Simulation summary

When CH3CH(CH3)NCH* dissociation into CH3CH(CH3)N* and CH* on the Al/Ni-terminated NiAl(110) surface is calculated with harmonic transition-state theory on rev-vdW-DF2 (remark: this method missed its lab check on barriers), the log10 of the forward rate constant in s⁻¹ (200 °C) is 2.2, the log10 of the forward rate constant in s⁻¹ (300 °C) is 4.0, the log10 of the forward rate constant in s⁻¹ (400 °C) is 5.3 and the log10 of the backward rate constant in s⁻¹ (300 °C, per site at unit coverages) is 1.8.
When gaseous MoO2F (name: fluorodioxomolybdenum) is calculated with ωB97M-V//ωB97X-D3(BJ) (remark: not checked against measurements), the vertical ionization energy is 9.93 eV, the adiabatic ionization energy is 9.64 eV, the vertical electron affinity is 2.10 eV, the adiabatic electron affinity is 2.33 eV and the anion vertical detachment energy is 2.47 eV.
When F on O's site next to interstitial H in monoclinic HfO2 [P21/c] (charge -2, at a 4-fold site of O, C1 symmetry, local vibrational mode: the 2nd highest of 3) is calculated with HSE06 at r²SCAN's lattice, the harmonic wavenumber is 1407 cm-1.
When a 5-layer stack of WSe2 in AbA BcB AbA BaB AcA stacking (sites lettered from the bottom, anions in capitals) is calculated with DFT (LDA) (remark: not checked against measurements), the spacing between the facing atomic planes of layers 1 and 2 (from the bottom) is 3.079 Å, the spacing between the facing atomic planes of layers 2 and 3 (from the bottom) is 3.089 Å, the spacing between the facing atomic planes of layers 3 and 4 (from the bottom) is 3.073 Å and the spacing between the facing atomic planes of layers 4 and 5 (from the bottom) is 3.082 Å.
We ran DFT-HSE06 on sulfur at the carbon position (S(C)) in 4H-CSi (C(h) site, total magnetization 1 μ_B (q = +1) and 0 μ_B (q = 0)) and found that its mass-weighted displacement ΔQ between the charge states (+1/0) is 1.21 amu^½ Å and its largest displacement of an atom between the charge states (+1/0) is 0.18 Å.
When the elementary step CH3CHI* + * → CH3CH* + I* on Cu(111) is calculated with optB88-vdW//rev-vdW-DF2 (remark: the same calculation in rev-vdW-DF2 missed its lab check), the activation barrier from the adsorbed reactant is 0.12 eV.
When a fluorine–hydrogen defect pair (F(O)–H(i)) in low quartz (O2Si) (charge -1, spin 1/2, about C1 symmetry, nucleus: O with 2 Si at 1.61 to 1.65 Å, 1.65 Å from the atom with the most spin) is calculated with DFT-HSE06 (remark: this charge is never the stable one), the principal ¹⁷O hyperfine value (smallest in size) is -12.0 MHz, the principal ¹⁷O hyperfine value (middle in size) is -12.4 MHz, the principal ¹⁷O hyperfine value (largest in size) is -19.4 MHz and the core-polarization part of the isotropic ¹⁷O hyperfine coupling is 1.41 MHz.
We ran DFT-PBEsol on calcium- and titanium-codoped wurtzite Al0.75Sc0.25N, with 8.33% and 8.33% of cation sites occupied, respectively (σ = 0, monodomain, single SQS configuration, Al28Sc12Ti4Ca4N48) (remark: the same calculation in r2SCAN+rVV10 missed its lab check) and found that its piezoelectric constant d33 is 29.8 pm/V, its piezoelectric constant d31 is -10.8 pm/V, its piezoelectric constant d15 is -2.9 pm/V and its piezoelectric constant d33,f of a clamped film (along c) is 14.45 pm/V.
We ran DFT-r2SCAN on ruthenium at an interstitial site (Ru(i)) in hexagonal Si3Ti5 [No. 193] (remark: not checked against measurements) and found that its solution energy (against bulk Ru) is 1.08 eV.
We ran ωB97M-V/SMD//B3LYP-D4 on the first intermediate in the aqueous cleavage of the Si-N bond of Si(NH2)2F-NHSiH3 (a cluster model of silicon nitride) by HO2⁻ (keeping its O-O bond) (3 further explicit waters, etchant at 1 mol/L, associative path; at this point: adduct) and found that its Si-N Wiberg bond order (bond to the leaving group) is 0.71, its intrinsic atomic orbital charge on the central Si is 1.77 e, its intrinsic atomic orbital charge on the leaving N is -1.19 e and its Si-O Wiberg bond order (new bond) is 0.47.
We ran DFT-r2SCAN on the (21-32) twin boundary in hcp Re and found that its shortest Re-Re distance is 2.51 Å.
We ran r²SCAN with a full core hole on an O atom (of a hydroxyl; neighbours In at 2.24 Å (which has 6 O), In at 2.28 Å (6 O), In at 2.36 Å (6 O); H at 0.974 Å; 0.97 Å from the defect) at interstitial H (charge +1; as a hydroxyl; nearest metals In at 2.5 Å, In at 2.6 Å, In at 2.7 Å, In at 2.9 Å and In at 3.1 Å) in amorphous mixed oxide of indium, gallium and zinc in the atomic proportions 10:1:1 (remark: such values missed their lab check; a learned potential made the glass; includes a lasting rearrangement of the glass) and found that its shift of the onset of the O K-edge absorption (relative to the same atom without the defect) is 2.14 eV and its shift of the centroid of the O K-edge absorption (relative to the same atom without the defect) is 1.04 eV.